First-principles data

ferroelectric CsH2PO4, -1.6% biaxial strain in the (001) plane by r2SCAN → energy relative to the unstrained cell 1.526 meV/atom, mean in-plane stress, positive in tension -1.085 GPa
Ge3Si5 (Cmm2), +1.6% uniaxial strain along [010] by r2SCAN → energy relative to the unstrained cell 2.593 meV/atom, uniaxial stress, positive in tension 2.587 GPa
tetragonal CdTlAg4La2 (P4/mmm), +5.4% shear strain between [001] and [110] by PET-MAD-S 1.6 (machine-learned potential) → energy relative to the unstrained cell 2.808 meV/atom, shear stress 0.714 GPa
K3Au3Sb2 (R-3m), -1.5% uniaxial strain along [0001] by PET-OMat-S (machine-learned potential) → energy relative to the unstrained cell 0.665 meV/atom, uniaxial stress, positive in tension -0.445 GPa
tetragonal SnCSi6 (P-42m), +1.5% uniaxial strain along [001] by LDA → energy relative to the unstrained cell 1.357 meV/atom, uniaxial stress, positive in tension 1.623 GPa
Mo6PtAl (Pm-3), +2% uniaxial strain along [001] by EAM (force field) → energy relative to the unstrained cell 6.510 meV/atom, uniaxial stress, positive in tension 6.407 GPa
trigonal Al2NP (P3m1), +2.25% shear strain between [0001] and [1-100] by r2SCAN → energy relative to the unstrained cell 1.349 meV/atom, shear stress 1.277 GPa
WMo (Ama2), +0.8% biaxial strain in the (010) plane by EAM (force field) → energy relative to the unstrained cell 2.993 meV/atom, mean in-plane stress, positive in tension 3.624 GPa
trigonal Cd3Se2Te (P3m1), +3.6% shear strain between [1-100] and [11-20] by PBEsol → energy relative to the unstrained cell 1.985 meV/atom, shear stress 0.597 GPa
tetragonal AlCuSiSe4 (I-4), -3% biaxial strain in the (001) plane by PBE → energy relative to the unstrained cell 9.026 meV/atom, mean in-plane stress, positive in tension -2.217 GPa
monoclinic ordered Ge0.75Si0.25O2 (C2/m), +2% uniaxial strain along [001] by rigid-ion Morse (force field) → energy relative to the unstrained cell 3.808 meV/atom, uniaxial stress, positive in tension 6.621 GPa
HfZrN2 (P4/mmm), +1% biaxial strain in the (100) plane by PET-OMAD-S (machine-learned potential) → energy relative to the unstrained cell 3.447 meV/atom, mean in-plane stress, positive in tension 4.619 GPa
trigonal ReW2O9 (P-3m1), +2.4% biaxial strain in the (0001) plane by PET-MAD-S 1.6 (machine-learned potential) → energy relative to the unstrained cell 13.91 meV/atom, mean in-plane stress, positive in tension 6.849 GPa
monoclinic Sn2InCuAg4 (Pm), -3% biaxial strain in the (010) plane, other dimensions held by PBE (remark: doubtful) → energy relative to the unstrained cell 17.55 meV/atom
Cs2CuScCl6 (P-3m1), -1% biaxial strain in the (11-20) plane by SevenNet-l3i5 (machine-learned potential) → energy relative to the unstrained cell -0.773 meV/atom, mean in-plane stress, positive in tension -0.402 GPa
tetragonal ordered Ta0.5Nb0.5Ru (P4/mmm), +3% biaxial strain in the (100) plane by PET-OMat-S (machine-learned potential) → energy relative to the unstrained cell 32.45 meV/atom, mean in-plane stress, positive in tension 10.60 GPa
orthorhombic tridymite (SiO2) (C2221), -2% biaxial strain in the (001) plane by non-SCC DFTB (tight binding) → energy relative to the unstrained cell 2.482 meV/atom, mean in-plane stress, positive in tension -1.444 GPa
PtNi2 (P2/m), +1% biaxial strain in the (001) plane by PET-OMat-S (machine-learned potential) → energy relative to the unstrained cell 3.061 meV/atom, mean in-plane stress, positive in tension 3.798 GPa
orthorhombic In5Sb4Bi (Imm2), +1.5% biaxial strain in the (001) plane by PBEsol → energy relative to the unstrained cell 2.524 meV/atom, mean in-plane stress, positive in tension 0.768 GPa
tetragonal ordered In0.25Ga0.25Al0.5P (P-42m), -3.6% uniaxial strain along [001] by GFN1-xTB (tight binding) → energy relative to the unstrained cell 5.229 meV/atom, uniaxial stress, positive in tension -1.945 GPa
monoclinic NbV2TiO8 (Pm), +3% uniaxial strain along [001] by PET-OMat-S (machine-learned potential) (remark: doubtful: it relaxed to a cell whose proportions differ from the given one's by over 8%) → energy relative to the unstrained cell 1.375 meV/atom, uniaxial stress, positive in tension 0.625 GPa
triclinic ordered Sn0.25Ge0.25Si0.5O2 (P1), -3% biaxial strain in the (001) plane by PET-OMat-S (machine-learned potential) → energy relative to the unstrained cell 5.715 meV/atom, mean in-plane stress, positive in tension -1.800 GPa
tetragonal ordered Sr0.5Ba0.5ZrO3 (P4/mmm), +1.5% uniaxial strain along [100], other dimensions held by PBEsol → energy relative to the unstrained cell 2.931 meV/atom, uniaxial stress, positive in tension 4.607 GPa
orthorhombic AlPS4 (I222), +1.6% biaxial strain in the (001) plane by rev-vdW-DF2 → energy relative to the unstrained cell 2.130 meV/atom, mean in-plane stress, positive in tension 0.925 GPa
trigonal Ge2SbAsTe5 (P3m1), +1.6% biaxial strain in the (0001) plane, other dimensions held by rev-vdW-DF2 → energy relative to the unstrained cell 4.853 meV/atom, mean in-plane stress, positive in tension 1.634 GPa
rhombohedral NiKP3O9 (R3), +1.5% biaxial strain in the (11-20) plane by CHGNet 0.3.0 (machine-learned potential) → energy relative to the unstrained cell 1.057 meV/atom, mean in-plane stress, positive in tension 0.764 GPa
willemite-II Si3N4, +2% biaxial strain in the (001) plane by PET-OMat-S+D3(BJ) (machine-learned potential) → energy relative to the unstrained cell 9.432 meV/atom, mean in-plane stress, positive in tension 7.625 GPa
tetragonal CoFeB2 (I-4m2), -1% uniaxial strain along [100] by MACE-MPA-0 (machine-learned potential) → energy relative to the unstrained cell 0.493 meV/atom, uniaxial stress, positive in tension -1.975 GPa
CoAg2Cu (Pmm2), +1.5% biaxial strain in the (001) plane by PET-OMat-S (machine-learned potential) → energy relative to the unstrained cell 3.001 meV/atom, mean in-plane stress, positive in tension 2.124 GPa
tetragonal Cu2BaO2 (I41/amd), -3% biaxial strain in the (100) plane by CHGNet 0.3.0 (machine-learned potential) → energy relative to the unstrained cell 13.08 meV/atom, mean in-plane stress, positive in tension -4.242 GPa
hexagonal MgS (P63mc), -2.4% biaxial strain in the (0001) plane by LDA → energy relative to the unstrained cell 8.225 meV/atom, mean in-plane stress, positive in tension -2.526 GPa
wurtzite ZnS (P63mc), -3% uniaxial strain along [11-20] by LDA → energy relative to the unstrained cell 5.247 meV/atom, uniaxial stress, positive in tension -2.951 GPa